Task: estimate the PET-MAD-S 1.6 (machine-learned potential) result for Hf2WTiO8 [C2/m] (remark: without LO-TO splitting).
Answer: maximum zone-center phonon frequency (no LO-TO splitting) 746 1/cm

Task: estimate the PBE result for ferroelectric LiNbO3 (initial structure: R3c).
Answer: ΔHf -2.6 eV per atom
As measured, it has a formation enthalpy of -1365.2 kJ/mol (hexagonal, 298 K).

Task: estimate the PBE result for a two-dimensional crystal of hafnium selenide (HfSe2) (ε_biax = +0.5% in plane).
Answer: energy relative to the unstrained structure 0.669 meV atom⁻¹ and mean normal membrane stress (tension positive) 0.551 N/m

Q: What does MACE-MPA-0 (machine-learned potential) give for Au [Fm-3m]?
A: The Γ-point frequency of the computational cell's topmost phonon branch is 129.3 1/cm.

Task: estimate the PBEsol result for a two-dimensional crystal of molybdenum selenide (MoSe2).
Answer: calculated Eg^dir 1.567 eV

Q: What does PBEsol give for ordered HgS0.5Se0.5 [P3m1] (at the lattice parameters of Cd2SSe)?
A: The softest optical mode frequency at q = 0 (negative if unstable) is 15.69 1/cm.

Q: What does PET-OMat-S (machine-learned potential) give for PbZrNSb [P3m1]?
A: The atomic volume is 24 Å³/atom.

Task: estimate the PBEsol result for lanthanum aluminum oxide (LaAlO3) [Imma] (under biaxial strain of -3% in the (001) plane, other dimensions fixed) (remark: doubtful).
Answer: orientationally averaged effective hole mass (harmonic average) 0.952 m0